Simulation summary

compound	symmetry	system	functional	lowest optical phonon at the zone centre (negative if imaginary) [cm⁻¹]
LaAgBi2	P4/nmm	-	HSE06	42.09
Sr2Au	Pnnm	+2.4% biaxial strain in the (010) plane	PET-MAD-S 1.6 (machine-learned potential)	32.76